We ran rev-vdW-DF2//r2SCAN+rVV10 on tetrakis(dimethylamido)hafnium adsorbed on a full inhibitor layer of 2,2,6,6-tetramethyl-3,5-heptanedione (enol) (bound by Hthd + OH* → C11H19O2* + H2O; 1.4 per nm²), less one molecule per cell, on a-SiO2 (4.1 OH/nm²) (in-plane cell area 1.45 nm²) (remark: not checked against measurements; one patch of a glass that a learned potential made; the slab has a lower form) and found that its molecular adsorption energy (negative if bound) is -0.96 eV.